Calculated properties

Formula; System; Functional; Remark; Result
gas-phase ligand-exchange reaction ReF6 + Si2H6 → ReHF5 + SiH3SiH2F; -; transition-state theory with Eckart tunneling on ωB97M-V//ωB97X-D3(BJ); "not checked against measurements; strong spin-orbit coupling is left out"; "log10 of the reaction probability per collision (100 °C, high-pressure limit) -15.5; log10 of the reaction probability per collision (200 °C, high-pressure limit) -13.3; log10 of the reaction probability per collision (300 °C, high-pressure limit) -11.8; log10 of the reaction probability per collision (400 °C, high-pressure limit) -10.8"
OH-terminated amorphous InGaZnO4 (6.9 OH nm⁻²); "surface O atom (bonded to H and In, and to Al of the adsorbate; 0.4 Å above the adsorbate-free surface's top heavy atom) beside the adsorbed product of the step O-H* + AlMe3 → O-AlMe2* + CH4, at a coverage of 0.86/nm²"; r2SCAN on r2SCAN+rVV10 geometries; "one small patch, and a learned potential made the glass; the surface is metastable, as it has a lower form; the product may have lower forms"; "Bader charge of O (ground state) -1.39 e; Bader charge of O (with the core hole, counting its charge) -0.83 e"
HfSiO4/Si(001) stack; "O atom (bonded to 1 Si at 1.63 Å and 2 Hf at 2.05 to 2.19 Å; 5.9 Å into the amorphous HfSiO4 from the interface) in a stack"; HSE06 ΔSCF; "atoms' shifts narrowly missed their lab check; one small model of the interface"; core-level O 1s binding-energy shift (relative to the mean line inside the amorphous HfSiO4) 0.48 eV
amorphous Si3N4, surface groups: 4.3 NH2/nm² + 4.3 NH/nm²; "reaction N-[C4H8O]* + RuCp2 → N-Ru(C5H5)* + [C4H8O]C5H5* (RuCp2 = bis(cyclopentadienyl)ruthenium) at a full inhibitor layer of butanal (bound by butanal → C4H8O*; 0.9 per nm²), 1.16 nm² periodic slab, gas held at 10 Pa"; transition-state theory on r2SCAN+rVV10; "not checked against measurements; a higher saddle may lie on the way; from a constrained structure, not a true saddle; its edge-sharing tetrahedra may be unusually reactive; one patch of a glass that a learned potential made; the product can fall back, so it assumes a further step that takes 1 s; the slab has a lower form; with estimated vibrations"; "log10 of the net rate per site in s⁻¹, ignoring competing reactions (150 °C) -37.6; log10 of the net rate per site in s⁻¹, ignoring competing reactions (250 °C) -30.6; log10 of the net rate per site in s⁻¹, ignoring competing reactions (350 °C) -27.4"
pseudomorphic Ag on bare cubic TaN(100); 3 monolayers; r2SCAN+rVV10; "a soft, vacancy-free slab, unlike the real crystal; the slab's layers can slide, which moves energies by 0.2 eV"; "work function 4.16 eV; shortest distance from the first layer to substrate N 2.37 Å; Bader charge per atom of the first layer -0.02 e; magnitude of the top layer's Hirshfeld spin moment per atom 0.00 μB; top layer's d-band centre relative to the Fermi level -4.23 eV"
O vacancy with added NH near the interface of amorphous SiO2 on amorphous InGaZnO4; within non-crystalline InGaZnO4, 1.3 Å from interface no. 1; TASK; "one site in one model; a metastable level in HSE06; the glass itself may hold the carrier; the passivant doesn't stay bonded at the defect; includes a wider rearrangement of the stack; the same calculation in HSE06 missed its lab check"; "transition level above valence band of amorphous InGaZnO4 (+3/+2) 0.33 eV; transition level above valence band of amorphous InGaZnO4 (+2/+1) 0.35 eV"
interstitial H2 in an amorphous In–Ga–Zn oxide with atomic ratio In:Ga:Zn = 1:1:4; -; r2SCAN; "a learned potential made the glass; not checked against measurements"; "standard deviation over sites beside voids of the lowest single-hop barrier (charge 0, from H2 to one H on metal and a hydroxyl) 0.16 eV; standard deviation over sites beside voids of the lowest single-hop barrier (charge 0, H2 moves to another place) 0.23 eV"
gaseous AlH(nPr); name: hydrido(propyl)aluminium; ωB97M-V//ωB97X-D3(BJ); -; "change in the cation's energy on relaxing from the neutral's geometry -0.97 eV; change in the anion's energy on relaxing from the neutral's geometry -0.36 eV"
an isolated pair of neutral Co and Pd atoms; lowest electronic state found, relative to the separate atoms; scalar-relativistic LDA; not checked against measurements; "interaction energy (1.3 Å apart) 24.93 eV; interaction energy (1.4 Å apart) 13.90 eV; interaction energy (1.5 Å apart) 6.937 eV; interaction energy (1.6 Å apart) 2.578 eV; interaction energy (1.8 Å apart) -1.635 eV; interaction energy (2 Å apart) -2.919 eV"
thermal ALD process for NiSi2 with Ni(PF3)4 as the first precursor and SiH4 as the second reactant on Si-terminated NiSi2(111); doses: 10 Pa for 2 s then 100 Pa for 10 s, with 5 s purges; a mean-field microkinetic model on rev-vdW-DF2 (worse than guessing on published processes); "this model missed its lab check; no growth of NiSi2; that may be false, as this functional puts deposition too far uphill"; "net Ni growth per cycle (100 °C) 0.00 atoms/nm²; net Si growth per cycle (100 °C) 0.00 atoms/nm²; net Ni growth per cycle (200 °C) 0.00 atoms/nm²; net Si growth per cycle (200 °C) 0.00 atoms/nm²; net Ni growth per cycle (300 °C) 0.00 atoms/nm²; net Si growth per cycle (300 °C) 0.00 atoms/nm²"
electron-induced ion-pair dissociation of gaseous FeCl(CO)2 into CO⁺ and FeCl(CO)⁻; -; B2GP-PLYP-D3(BJ)//ωB97X-D3(BJ); "not checked against measurements; a ground state's spin is unsure; spin-contaminated"; thermochemical threshold energy at 0 K 13.48 eV
p(2×2) asymmetric-dimer reconstruction of bare Si(100); "etch step (*Si)2(*SiCl)SiCl → the surface without it + SiCl2(g) (SiCl2 leaving, with its neighbour's Cl; once the site has reacted with 1 Cl2), surface area of 1.18 nm² per cell"; r2SCAN+rVV10; "not checked against measurements; for the first to leave a perfect terrace; it's only for a move to another site"; reaction energy (to the adsorbed products, before desorption) 2.62 eV
vacancy-compensated Ca-doped Hf0.5Zr0.5O2 in the antipolar Pbca structure, 3.12% Ca on cation sites, 1.56% V_O on O sites; εxx = εyy = +3% referred to the polar phase's (001) plane, this phase's own lowest-energy orientation, one SQS realization, Zr16Hf15CaO63; PBEsol; not checked against measurements; energy relative to the polar Pca21 film -30.4 meV per formula unit
a-GaZnO (Ga:Zn = 1:5); "O atom (neighbours Ga at 1.84 Å (which has 3 O), Zn at 1.89 Å (4 O), Zn at 2.01 Å (4 O), Zn at 2.41 Å (4 O); 2.44 Å from the defect) at an O vacancy (charge +1; the missing O was bonded to 1 Ga and 3 Zn; nearest metals Ga at 1.7 Å, Zn at 1.9 Å, Zn at 2.2 Å, Zn at 2.7 Å and Zn at 3.3 Å)"; HSE06 on r2SCAN geometries; "a learned potential made the glass; the structure isn't a minimum in HSE06; this form is never the stable one in HSE06"; "net s spin on the atom (in its PAW sphere) 0.003 electrons; net p spin on the atom (in its PAW sphere) 0.061 electrons"
gaseous Nb(SH)2⁺; triplet, cation of: bis(sulfanyl)niobium; B2GP-PLYP-D3(BJ)//ωB97X-D3(BJ); the singlet is spin-contaminated, so the true gap is probably about twice this; electronic energy of the singlet relative to the triplet 0.24 eV
amorphous SiO2 surface with an OH density of 4.1 nm⁻²; "trimethylaluminium adsorbed on a full inhibitor layer of bis(dimethylamino)dimethylsilane (bound by SiMe2(NMe2)2 + H* → SiC4H12N* + C2H7N; 2.1 per nm²), A = 1.45 nm² per cell"; ωB97M-V//r2SCAN+rVV10; "not checked against measurements; one patch of a glass that a learned potential made; the slab has a lower form"; molecular adsorption energy (negative if bound) -1.30 eV